DFT results

MoPd12 (space group Im-3) by HISS => DOS near EF (about ±0.4 eV) 0.599 states/eV per atom
hexagonal Sn3Y5 (space group No. 193) by HSE06 => DOS near EF (about ±0.4 eV) 0.461 states/eV per atom
V2AlC MAX phase (space group P63/mmc), Ge substituting for C, 1 in 8 by LAK => DOS near EF (about ±0.4 eV) 0.588 states/eV per atom
cubic CoRuZrSc (space group No. 216), Ni_Co center, 1 in every 8 substituted by r²SCAN => DOS near EF (about ±0.4 eV) 0.399 states/eV per atom, spin polarization near EF 18.41 %, total spin moment per cell 4.139 Bohr magnetons, highest spin magnetic moment among all atomic sites 1.300 Bohr magnetons
rhombohedral Cu3Ag4 (space group No. 160) by r²SCAN+D3(BJ) => DOS near EF (about ±0.4 eV) 0.258 states/eV per atom
tetragonal Mo3B2 (space group No. 127), Y_Mo center (12-fold site), doped with 16.7% yttrium by r²SCAN+SOC => DOS near EF (about ±0.4 eV) 0.473 states/eV per atom
Fe2GeSi (space group P4/mmm), Sb substituting for Si, 1 in 8 by r²SCAN (remark: doubtful: the average over energy may be far from the value at the Fermi level itself, and can even change the other way) => DOS near EF (about ±0.4 eV) 0.595 states/eV per atom
tetragonal In3ZnBa (space group No. 107), Al_Zn center, 1 in every 5 substituted by HSE06 => DOS near EF (about ±0.4 eV) 0.282 states/eV per atom
Mg3In2Ga (space group Cmmm) by HSEsol => DOS near EF (about ±0.4 eV) 0.327 states/eV per atom
hexagonal GaRh3CaGe (space group No. 187) by vdW-DF-C09 => DOS near EF (about ±0.4 eV) 0.492 states/eV per atom
orthorhombic PdPt2Co5 (space group No. 25) by PBEsol => DOS near EF (about ±0.4 eV) 1.131 states/eV per atom, spin polarization near EF -52.81 %, highest spin magnetic moment among all atomic sites 1.817 Bohr magnetons
rhombohedral GeSi3C (space group No. 160), Al_Si center (site 3 of 6), 1 in every 18 substituted by PBEsol (remark: doubtful: it relaxed to a cell whose proportions differ from the given one's by over 8%) => DOS near EF (about ±0.4 eV) 0.176 states/eV per atom
orthorhombic PtPdSi2 (space group No. 31) by r²SCAN => DOS near EF (about ±0.4 eV) 0.252 states/eV per atom, Voigt–Reuss–Hill shear modulus 76.65 GPa, E_VRH 201.0 GPa, ΔE_mix vs. Pnma PtSi and Pnma PdSi -11.73 meV/atom, Poisson's ratio from the Hill-averaged bulk and shear moduli 0.311, speed of sound (longitudinal, polycrystalline) 5.299 km/s
cubic CuPt7 (space group No. 225) by OFR2 => DOS near EF (about ±0.4 eV) 1.205 states/eV per atom
hexagonal Nb3S4 (space group No. 176) by AM05 => DOS near EF (about ±0.4 eV) 0.411 states/eV per atom
Ni2Ge (space group P63/mmc), Pb substituting for Ge, 1 in 12 by vdW-DF2 => DOS near EF (about ±0.4 eV) 0.566 states/eV per atom
tetragonal Al4Ga2PdLa (space group No. 123), Au_Pd center, 1 in every 4 substituted by r²SCAN => DOS near EF (about ±0.4 eV) 0.206 states/eV per atom
orthorhombic Sn4As3S (space group No. 65), Pb_Sn center (next to 5 As and 1 S), 1 in every 16 substituted by r²SCAN => DOS near EF (about ±0.4 eV) 0.386 states/eV per atom
hexagonal NiCaSrSi3 (space group No. 189) by SOGGA => DOS near EF (about ±0.4 eV) 0.353 states/eV per atom
trigonal HfSc2N3 (space group No. 164) by HISS => DOS near EF (about ±0.4 eV) 0.143 states/eV per atom
orthorhombic Ga2Ag3Au8 (space group No. 65) by r²SCAN+SOC => DOS near EF (about ±0.4 eV) 0.302 states/eV per atom
tetragonal PtFeHf4 (space group No. 124), V_Pt^{×} center, 24-site supercell by HSE06 => DOS near EF (about ±0.4 eV) 0.761 states/eV per atom
monoclinic Al6Pt9Pd (space group No. 8), intermediate defect pair by PBEsol => DOS near EF (about ±0.4 eV) 0.296 states/eV per atom, pair interaction energy (negative = attractive) 0.005 eV
tetragonal TiZr3Hf3N7 (space group No. 107), C_N center (site 5 of 7), doped with 7.14% carbon by HSE06 => DOS near EF (about ±0.4 eV) 0.276 states/eV per atom
orthorhombic Rh7Si (space group No. 25) by AM05 => DOS near EF (about ±0.4 eV) 1.277 states/eV per atom
tetragonal PtCo2W (space group No. 123) by BEEF-vdW => DOS near EF (about ±0.4 eV) 1.104 states/eV per atom
tetragonal Cu3Zr5 (space group No. 123), H_i^{×} center, 32-site supercell by HSE06 (remark: doubtful: the cells may differ in a second way, such as a distortion that only some of them made, so their differences needn't come from the stated change) => DOS near EF (about ±0.4 eV) 0.604 states/eV per atom
monoclinic VNbHf2N4 (space group No. 8), v_V^{×} center, 32-site supercell by r²SCAN+SOC => DOS near EF (about ±0.4 eV) 0.246 states/eV per atom
Sr3Ag9Zn2 (space group Immm) by HSE06 => DOS near EF (about ±0.4 eV) 0.334 states/eV per atom
Pt2AuCu5 (space group I4/mmm) by r²SCAN => DOS near EF (about ±0.4 eV) 0.386 states/eV per atom
monoclinic Sn3ZrSe8 (space group No. 10), Al_Sn center (site 1 of 2), 1 in every 9 substituted by HSE06+D3(BJ) => DOS near EF (about ±0.4 eV) 0.340 states/eV per atom
anti-CdI2-type dititanium monoxide, S_O center, 1 in every 9 substituted by HSE06 => DOS near EF (about ±0.4 eV) 0.266 states/eV per atom